According to PBEsol on HSE06 geometries, In-site Si paired with In-site Mo in c-In2O3 (charge +2, spin 1, on the In site with 6 O at a mean 2.19 Å and the In site with 6 O at a mean 2.19 Å, about C1 symmetry, nucleus: In with 6 O at 2.12 to 2.33 Å, 3.4 Å from the atom with the most spin) (remark: rough, as it's sensitive to the k-mesh; the isotropic part lacks core polarization) has a Fermi contact hyperfine parameter a of ¹¹⁵In of 11.9 MHz and an anisotropic ¹¹⁵In hyperfine interaction constant b (A∥ = a + 2b) of 0.57 MHz.